First-principles data

When a Zn atom (with a share of the trapped electrons; neighbours O at 2.03, 2.13 and 2.15 Å; nearest metal Ga at 2.51 Å; 1.64 Å from the defect) at an O vacancy holding one H (charge -1; as H on metal; the missing O was bonded to 1 Ga and 2 Zn; nearest metals Zn at 1.6 Å, Ga at 1.7 Å, Zn at 2.1 Å, Zn at 2.8 Å and Zn at 3.7 Å) in low-density amorphous structure of InGaZnO₄ at 5.24 grams per cubic centimetre is calculated with r²SCAN (remark: a learned potential made the glass; it may ionize in a larger cell; metals trap two of the electrons, and in HSE06 such forms are almost never as stable as charge +1), the gain of s electrons in the atom's sphere (relative to the same atom without the defect) is 0.08.